Simulation summary

* SrPdAl3 [Fmm2]: AM05 volume per atom 20.5 Å³ per atom